Within PBE+D3(BJ), Si-site Ga (GaSi) (site 2 of 2) in SnGe2Si3N8 (C2) (1 in 6) is found to have a net spin magnetisation per cell of 1 μ_B and a maximum atom-resolved spin moment of 0.194 μ_B.

Within PBE, C-site N (NC) (site 3 of 3) in moissanite-6H (silicon carbide) (1 in 24) (remark: doubtful) is found to have a net spin magnetisation per cell of 0.286 μ_B and a maximum atom-resolved spin moment of 0.016 μ_B.

Si-site Ga (GaSi) in MnSiN2 (manganese silicon nitride) (Pna2_1) (1 in 8) was studied in r2SCAN (remark: doubtful), where its net spin magnetisation per cell equals 0.101 μ_B and its maximum atom-resolved spin moment equals 3.768 μ_B.

A neutral missing Ga atom (VGa) (site 1 of 3) in Ga3AlAs4 (Cm) (32-atom cell) was studied in PBE+D3(BJ) (remark: doubtful: the moment doesn't fit the electron count, so bands are partly filled on this k-mesh), where its net spin magnetisation per cell equals 0.576 μ_B and its maximum atom-resolved spin moment equals 0.221 μ_B.

Zn substituting for In in ScInSi2O7 (C2) (1 in 4) was studied in PBE, where its net spin magnetisation per cell equals 1 μ_B and its maximum atom-resolved spin moment equals 0.111 μ_B.

Within rVV10, a neutral missing I atom (VI) (site 2 of 5) in Ge3BrI5 (P3m1) (36-atom cell) is found to have a net spin magnetisation per cell of 1 μ_B and a maximum atom-resolved spin moment of 0.185 μ_B.

I-site S (SI) (6-fold site) in KYF2I2 (R3m) (1 in 8) was studied in PBE+D3(BJ) (remark: doubtful: the moment doesn't fit the electron count, so bands are partly filled on this k-mesh), where its net spin magnetisation per cell equals 0.556 μ_B and its maximum atom-resolved spin moment equals 0.122 μ_B.

Within r2SCAN, a neutral Mg vacancy in MgTe (P6422) (24-atom cell) (remark: doubtful: the moment doesn't fit the electron count, so bands are partly filled on this k-mesh) is found to have a net spin magnetisation per cell of 1.422 μ_B and a maximum atom-resolved spin moment of 0.153 μ_B.

Within LDA, a neutral Cd vacancy in CdZnS2 (R3m) (28-atom cell) (remark: doubtful) is found to have a net spin magnetisation per cell of 0.467 μ_B and a maximum atom-resolved spin moment of 0.093 μ_B.

A neutral P-on-In antisite (site 1 of 4) in In4GaP3As2 (Cm) (30-atom cell) was studied in r2SCAN (remark: doubtful), where its net spin magnetisation per cell equals 0.124 μ_B and its maximum atom-resolved spin moment equals 0.021 μ_B.

Within r2SCAN, Sc-site Ti (TiSc) (site 1 of 2) in Sc2PbSnO6 (R3) (1 in 6) is found to have a net spin magnetisation per cell of 1 μ_B and a maximum atom-resolved spin moment of 0.388 μ_B.

Within r2SCAN, Ti-site Hf (HfTi) in ilmenite-type cobalt(II) titanate (1 in 8) is found to have a net spin magnetisation per cell of 24 μ_B and a maximum atom-resolved spin moment of 2.543 μ_B.

Within PBE, a neutral native As interstitial (As_{i}) in InAlPAs (R3m) (32-atom cell) (remark: doubtful) is found to have a net spin magnetisation per cell of 0.177 μ_B and a maximum atom-resolved spin moment of 0.035 μ_B.

Within PBE, Zn-site Cu (CuZn) in MgZnO2 (R-3m) (under +1% of biaxial strain in the (0001) plane ({111} on the underlying cubic axes), 1 in 7) is found to have a net spin magnetisation per cell of 0.998 μ_B and a maximum atom-resolved spin moment of 0.590 μ_B.

O-site N (NO) (6-fold site) in A-type yttria (5.56% N) was studied in LAK, where its net spin magnetisation per cell equals 1 μ_B and its maximum atom-resolved spin moment equals 0.578 μ_B.

Within PBE+D3(BJ), a neutral missing As atom (VAs) in WZ gallium(III) arsenide (36-atom cell) (remark: doubtful) is found to have a net spin magnetisation per cell of 0.000 μ_B and a maximum atom-resolved spin moment of 0.000 μ_B.

Within PBE, neutral Li in an interstitial position (Li_{i}) in Ba4Ti2PtO10 (Cmce) (34-atom cell) is found to have a net spin magnetisation per cell of 1 μ_B and a maximum atom-resolved spin moment of 0.446 μ_B.

A neutral missing Ge atom (VGe) in briartite (Cu2FeGeS4) (32-atom cell) was studied in HSE06 (remark: not the ground state), where its net spin magnetisation per cell equals 16 μ_B and its maximum atom-resolved spin moment equals 3.583 μ_B.

In-site Zn (ZnIn) in HInO2 (Pmn2_1) (1 in 8) was studied in revPBE, where its net spin magnetisation per cell equals 1 μ_B and its maximum atom-resolved spin moment equals 0.108 μ_B.

Neutral antisite N on the B sublattice (NB) in BC2N (Pmm2) (32-atom cell) was studied in revTPSS, where its net spin magnetisation per cell equals 1.993 μ_B and its maximum atom-resolved spin moment equals 0.704 μ_B.

Neutral antisite Al on the P sublattice (AlP) (site 2 of 2) in Al2PAs (R3m) (32-atom cell) was studied in PBE (remark: doubtful: the moment doesn't fit the electron count, so bands are partly filled on this k-mesh), where its net spin magnetisation per cell equals 0.625 μ_B and its maximum atom-resolved spin moment equals 0.062 μ_B.

Within HSE06, a neutral missing vanadium atom (Va_{V}) in corundum vanadium(III) oxide (40-atom cell) is found to have a net spin magnetisation per cell of 27 μ_B and a maximum atom-resolved spin moment of 1.516 μ_B.

A neutral missing N atom (VN) in sinoite (disilicon dinitride oxide) (30-atom cell) was studied in BLYP+D3(BJ), where its net spin magnetisation per cell equals 1 μ_B and its maximum atom-resolved spin moment equals 0.341 μ_B.

Re-site Ru (RuRe) (site 2 of 4) in MoRe2Se4 (P1) (1 in 8) was studied in r2SCAN, where its net spin magnetisation per cell equals 1 μ_B and its maximum atom-resolved spin moment equals 0.519 μ_B.

A neutral missing As atom (VAs) in K2GeAs2 (Ibam) (30-atom cell) was studied in PBE, where its net spin magnetisation per cell equals 1 μ_B and its maximum atom-resolved spin moment equals 0.109 μ_B.

Within PBEsol, O-site N (NO) (next to 2 Ge and 1 Si) in GeSiO4 (P-42_1m) (6.25% N) is found to have a net spin magnetisation per cell of 1 μ_B.

A neutral missing Sn atom (VSn) (8-fold site) in Sn2GeSiO8 (I-4) (24-atom cell) was studied in PBE+D3(BJ), where its net spin magnetisation per cell equals 4 μ_B and its maximum atom-resolved spin moment equals 0.426 μ_B.

A neutral Se vacancy (VSe) in Se (selenium) (P3_121) (27-atom cell) was studied in PBE+D3(BJ) (remark: doubtful: the moment doesn't fit the electron count, so bands are partly filled on this k-mesh), where its net spin magnetisation per cell equals 0.520 μ_B and its maximum atom-resolved spin moment equals 0.085 μ_B.

Within LDA, Si-site Al (AlSi) in alpha-quartz silicon dioxide (P3_121) (1 in 9) is found to have a net spin magnetisation per cell of 1 μ_B and a maximum atom-resolved spin moment of 0.112 μ_B.

Mg-site Na (NaMg) (site 1 of 2) in Mg2SiO4 (magnesium orthosilicate) (P-3m1) (12.5% Na) was studied in RPBE+D4, where its net spin magnetisation per cell equals 1 μ_B and its maximum atom-resolved spin moment equals 0.122 μ_B.

Within mBJ, a neutral H interstitial in Rb2PbCl6 (Fm-3m) (36-atom cell) is found to have a net spin magnetisation per cell of 1 μ_B and a maximum atom-resolved spin moment of 0.433 μ_B.

Ga-site Hg (HgGa) in Sc3GaN4 (R-3m) (1 in 4) was studied in r2SCAN, where its net spin magnetisation per cell equals 0.946 μ_B and its maximum atom-resolved spin moment equals 0.102 μ_B.